Computed values

crystal	symmetry	method	result
K3TlF4	I4/mmm	DFT-r2SCAN	ε_∞ (r2SCAN) 2.44
C15b Cu5Zr	-	DFT-r2SCAN	D_calc 8.55 g cm⁻³; atomization energy per atom 4.33 eV/atom; total density of states (TDOS) at E_F 0.63 per eV per atom